transition-state theory with Eckart tunneling on PW6B95-D3(BJ)//ωB97X-D3(BJ) predicts that the gas-phase reaction Mo(MeCp)(CO)(NO) + Si(OH)(NH2)3 → MoH(OSi(NH2)3)(MeCp)(CO)(NO) (second reactant: a molecular model of a silanol on nitride; surface modeled: silicon nitride) (remark: not checked against measurements; overstated, as the saddle lies below the reactants) has a log10 of the rate constant in cm³ molecule⁻¹ s⁻¹ (100 °C, high-pressure limit) of -13.8, a log10 of the rate constant in cm³ molecule⁻¹ s⁻¹ (200 °C, high-pressure limit) of -14.4, a log10 of the rate constant in cm³ molecule⁻¹ s⁻¹ (300 °C, high-pressure limit) of -14.7 and a log10 of the rate constant in cm³ molecule⁻¹ s⁻¹ (400 °C, high-pressure limit) of -15.0. transition-state theory with Eckart tunneling on PW6B95-D3(BJ)//ωB97X-D3(BJ) predicts that the gas-phase abstraction reaction of H atoms with RhCl(CO)2 to give Rh(CO)2 and HCl (remark: not checked against measurements; in ωB97M-V at 300 °C it's limited by collisions, so only an upper bound; part of the path wasn't followed, so the barrier may be higher; overstated, as the saddle lies below the reactants) has a log10 of the rate constant in cm³ molecule⁻¹ s⁻¹ (100 °C, high-pressure limit) of -8.7, a log10 of the rate constant in cm³ molecule⁻¹ s⁻¹ (200 °C, high-pressure limit) of -8.6, a log10 of the rate constant in cm³ molecule⁻¹ s⁻¹ (300 °C, high-pressure limit) of -8.6 and a log10 of the rate constant in cm³ molecule⁻¹ s⁻¹ (400 °C, high-pressure limit) of -8.5. transition-state theory with Eckart tunneling on r²SCAN-D4//ωB97X-D3(BJ) gives the gas-phase silylation Al(CH3)3 + SiH2Cl2 → Al(SiHCl2)(CH3)2 + CH4 (remark: not checked against measurements) a log10 of the rate constant in cm³ molecule⁻¹ s⁻¹ (100 °C, high-pressure limit) of -27.7, a log10 of the rate constant in cm³ molecule⁻¹ s⁻¹ (200 °C, high-pressure limit) of -25.0, a log10 of the rate constant in cm³ molecule⁻¹ s⁻¹ (300 °C, high-pressure limit) of -23.1 and a log10 of the rate constant in cm³ molecule⁻¹ s⁻¹ (400 °C, high-pressure limit) of -21.8. transition-state theory with Eckart tunneling on CCSD(T)//ωB97X-D3(BJ) predicts that the gas-phase oxidative addition CoCp(CO) + CH4 → CoH(CH3)Cp(CO) (remark: the same calculation in ωB97M-V missed its lab check on rates; needs a change of spin, so may be far slower; may be far slower at low pressure; its basis overbinds saddles with such heavy atoms, so the barrier is probably too low) has a log10 of the rate constant in cm³ molecule⁻¹ s⁻¹ (100 °C, singlet path, high-pressure limit) of -17.1, a log10 of the rate constant in cm³ molecule⁻¹ s⁻¹ (200 °C, singlet path, high-pressure limit) of -16.4, a log10 of the rate constant in cm³ molecule⁻¹ s⁻¹ (300 °C, singlet path, high-pressure limit) of -15.9 and a log10 of the rate constant in cm³ molecule⁻¹ s⁻¹ (400 °C, singlet path, high-pressure limit) of -15.5. transition-state theory with Eckart tunneling on ωB97M-V//ωB97X-D3(BJ) predicts that the gas-phase ligand exchange MoH2Cp2 + SiH2I2 → MoHCp2I + SiH3I (remark: not checked against measurements; part of the path wasn't followed, so the barrier may be higher) has a log10 of the rate constant in cm³ molecule⁻¹ s⁻¹ (100 °C, high-pressure limit) of -28.0, a log10 of the rate constant in cm³ molecule⁻¹ s⁻¹ (200 °C, high-pressure limit) of -25.3, a log10 of the rate constant in cm³ molecule⁻¹ s⁻¹ (300 °C, high-pressure limit) of -23.5 and a log10 of the rate constant in cm³ molecule⁻¹ s⁻¹ (400 °C, high-pressure limit) of -22.2. transition-state theory with Eckart tunneling on PBE0-D3(BJ)//ωB97X-D3(BJ) predicts that NbBr5 + HCl → NbBr4Cl + HBr (gas-phase protonolysis) (remark: the same calculation in ωB97M-V missed its lab check on rates) has a log10 of the rate constant in cm³ molecule⁻¹ s⁻¹ (100 °C, high-pressure limit) of -15.2, a log10 of the rate constant in cm³ molecule⁻¹ s⁻¹ (200 °C, high-pressure limit) of -14.7, a log10 of the rate constant in cm³ molecule⁻¹ s⁻¹ (300 °C, high-pressure limit) of -14.4 and a log10 of the rate constant in cm³ molecule⁻¹ s⁻¹ (400 °C, high-pressure limit) of -14.2. transition-state theory with Eckart tunneling on PW6B95-D3(BJ)//ωB97X-D3(BJ) gives the gas-phase protolysis RhCp(CO)2 + HCOOH → Rh(HCOO)(CO)2 + CpH (remark: the same calculation in ωB97M-V missed its lab check on rates; part of the path wasn't followed, so the barrier may be higher) a log10 of the rate constant in cm³ molecule⁻¹ s⁻¹ (100 °C, high-pressure limit) of -28.8, a log10 of the rate constant in cm³ molecule⁻¹ s⁻¹ (200 °C, high-pressure limit) of -26.0, a log10 of the rate constant in cm³ molecule⁻¹ s⁻¹ (300 °C, high-pressure limit) of -24.1 and a log10 of the rate constant in cm³ molecule⁻¹ s⁻¹ (400 °C, high-pressure limit) of -22.7. transition-state theory with Eckart tunneling on PW6B95-D3(BJ)//ωB97X-D3(BJ) predicts that the gas-phase ligand exchange Ga(C2H5)3 + Si2H6 → GaH(C2H5)2 + CH3CH2SiH2SiH3 (remark: not checked against measurements) has a log10 of the rate constant in cm³ molecule⁻¹ s⁻¹ (100 °C, high-pressure limit) of -28.8, a log10 of the rate constant in cm³ molecule⁻¹ s⁻¹ (200 °C, high-pressure limit) of -25.9, a log10 of the rate constant in cm³ molecule⁻¹ s⁻¹ (300 °C, high-pressure limit) of -24.0 and a log10 of the rate constant in cm³ molecule⁻¹ s⁻¹ (400 °C, high-pressure limit) of -22.7. transition-state theory with Eckart tunneling on PBE0-D3(BJ)//ωB97X-D3(BJ) gives the gas-phase ligand-exchange reaction AlCl3 + SiH2I2 → AlCl2I + SiH2ClI (remark: not checked against measurements) a log10 of the rate constant in cm³ molecule⁻¹ s⁻¹ (100 °C, high-pressure limit) of -18.6, a log10 of the rate constant in cm³ molecule⁻¹ s⁻¹ (200 °C, high-pressure limit) of -17.9, a log10 of the rate constant in cm³ molecule⁻¹ s⁻¹ (300 °C, high-pressure limit) of -17.3 and a log10 of the rate constant in cm³ molecule⁻¹ s⁻¹ (400 °C, high-pressure limit) of -16.9. transition-state theory with Eckart tunneling on PBE0-D3(BJ)//ωB97X-D3(BJ) gives the gas-phase abstraction Ir(acac)(CO)2 + NH2 → Ir(CH3C(O)CHC(CH2)O)(CO)2 + NH3 (acac: acetylacetonate) (remark: not checked against measurements) a log10 of the rate constant in cm³ molecule⁻¹ s⁻¹ (100 °C, high-pressure limit) of -14.2, a log10 of the rate constant in cm³ molecule⁻¹ s⁻¹ (200 °C, high-pressure limit) of -14.0, a log10 of the rate constant in cm³ molecule⁻¹ s⁻¹ (300 °C, high-pressure limit) of -13.8 and a log10 of the rate constant in cm³ molecule⁻¹ s⁻¹ (400 °C, high-pressure limit) of -13.7. transition-state theory with Eckart tunneling on CCSD(T)//ωB97X-D3(BJ) gives the addition reaction MoO2I2 + H2O → MoO(OH)2I2 in the gas phase (remark: not checked against measurements; may be far slower at low pressure; its basis overbinds saddles with such heavy atoms, so the barrier is probably too low) a log10 of the rate constant in cm³ molecule⁻¹ s⁻¹ (100 °C, high-pressure limit) of -25.4, a log10 of the rate constant in cm³ molecule⁻¹ s⁻¹ (200 °C, high-pressure limit) of -23.1, a log10 of the rate constant in cm³ molecule⁻¹ s⁻¹ (300 °C, high-pressure limit) of -21.4 and a log10 of the rate constant in cm³ molecule⁻¹ s⁻¹ (400 °C, high-pressure limit) of -20.3. transition-state theory with Eckart tunneling on r²SCAN-D4//ωB97X-D3(BJ) gives the gas-phase ligand-exchange reaction SiHCl3 + Al(CH3)3 → SiCl3CH3 + AlH(CH3)2 (remark: not checked against measurements) a log10 of the rate constant in cm³ molecule⁻¹ s⁻¹ (100 °C, high-pressure limit) of -25.7, a log10 of the rate constant in cm³ molecule⁻¹ s⁻¹ (200 °C, high-pressure limit) of -23.5, a log10 of the rate constant in cm³ molecule⁻¹ s⁻¹ (300 °C, high-pressure limit) of -22.0 and a log10 of the rate constant in cm³ molecule⁻¹ s⁻¹ (400 °C, high-pressure limit) of -21.0.